First-principles data

Compound & Theory & Remark & Volumetric mass density of the gate dielectric [g/cm^3] & Gate dielectric optical permittivity ε$_{opt}$ \\
\hline
4H-SiC covered by a-Hf$_{0.9}$Sm$_{0.1}$O$_{1.95}$ & r²SCAN & a learned potential made the glass & 8.707 & 4.037 \\